In4P3Sb in P3m1
functional: GFN1-xTB (tight binding)
remark: without LO-TO splitting
ω$_{max}$(Γ): 340 cm⁻¹

monoclinic GaAl$_2$InAsSb$_3$ in No. 6
functional: GGA-PBEsol
remark: without LO-TO splitting
ω$_{max}$(Γ): 322 cm⁻¹

monoclinic CaAsN in No. 11
functional: rev-vdW-DF2
remark: without LO-TO splitting
ω$_{max}$(Γ): 698 cm⁻¹

cubic calcium hexafluorotitanate in No. 225
functional: GGA-PBEsol
remark: without LO-TO splitting
ω$_{max}$(Γ): 642 cm⁻¹

InCu in P63/mmc, at 5 GPa
functional: GGA-PBEsol
remark: without LO-TO splitting
ω$_{max}$(Γ): 277 cm⁻¹

Sr2Ag in Pnnm, at 2 GPa
functional: r²SCAN
remark: without LO-TO splitting
ω$_{max}$(Γ): 142 cm⁻¹

monoclinic GaSCl in No. 11
functional: r²SCAN+D3(BJ)
remark: without LO-TO splitting
ω$_{max}$(Γ): 442 cm⁻¹

monoclinic TlRb$_2$CsCl$_4$ in No. 10
functional: HSE
remark: without LO-TO splitting
ω$_{max}$(Γ): 146 cm⁻¹

CrGe in P213, +1% biaxial strain in the (001) plane
functional: MACE-MPA-0 (machine-learned potential)
remark: without LO-TO splitting
ω$_{max}$(Γ): 248 cm⁻¹

tetragonal SnCu$_5$Sb in No. 123
functional: PET-OMat-S (machine-learned potential)
remark: without LO-TO splitting
ω$_{max}$(Γ): 190 cm⁻¹

orthorhombic NbNaS$_3$ in No. 38
functional: PET-OMAD-S (machine-learned potential)
remark: without LO-TO splitting
ω$_{max}$(Γ): 429 cm⁻¹

Au2In2Sb in P-3m1, -1.5% uniaxial strain along [11-20]
functional: PET-OMAD-S (machine-learned potential)
remark: without LO-TO splitting
ω$_{max}$(Γ): 142 cm⁻¹

cubic Ga$_4$AsBi$_3$ in No. 215
functional: HSE
remark: without LO-TO splitting
ω$_{max}$(Γ): 217 cm⁻¹

trigonal MoW$_3$S$_5$Se$_3$ in No. 156, uniaxially strained by +1.6% along [11$\bar{2}$0], zero transverse strain
functional: HSE06+D3(BJ)
remark: without LO-TO splitting
ω$_{max}$(Γ): 492 cm⁻¹

rhombohedral InKO$_2$ in No. 166, at the lattice parameters of KLuO$_2$
functional: SevenNet-l3i5 (machine-learned potential)
remark: without LO-TO splitting
ω$_{max}$(Γ): 442 cm⁻¹

Ga2Al3As5 in R3m, at 4 GPa
functional: GGA-PBEsol
remark: without LO-TO splitting
ω$_{max}$(Γ): 398 cm⁻¹

monoclinic InAlSi$_2$S$_6$ in No. 8, ε_[100] = -1.2%, uniaxial
functional: HSE06+D3(BJ)
remark: without LO-TO splitting
ω$_{max}$(Γ): 608 cm⁻¹

tetragonal zirconium tetrachloride in No. 121, at 8 gigapascals
functional: HSE06+D3
remark: without LO-TO splitting
ω$_{max}$(Γ): 441 cm⁻¹

tetragonal PbMg$_2$SiP$_4$ in No. 82, at the lattice parameters of Mg$_2$PbSiAs$_4$
functional: r²SCAN
remark: without LO-TO splitting
ω$_{max}$(Γ): 401 cm⁻¹

monoclinic PbSnGe$_4$S$_2$Te$_4$ in No. 8, (001) plane strained biaxially by -1.5%
functional: r²SCAN
remark: without LO-TO splitting
ω$_{max}$(Γ): 221 cm⁻¹

tetragonal NiFe$_2$V in No. 123, at 2.5 gigapascals
functional: PET-OMat-S (machine-learned potential)
remark: without LO-TO splitting
ω$_{max}$(Γ): 290 cm⁻¹

orthorhombic BiInO$_4$ in No. 65
functional: SevenNet-l3i5 (machine-learned potential)
remark: without LO-TO splitting
ω$_{max}$(Γ): 601 cm⁻¹

cubic MnAuPt$_6$ in No. 225
functional: HISS
remark: not the ground state; doubtful; without LO-TO splitting
ω$_{max}$(Γ): 201 cm⁻¹

orthorhombic Pb$_2$SnSiO$_8$ in No. 65
functional: r²SCAN
remark: without LO-TO splitting
ω$_{max}$(Γ): 746 cm⁻¹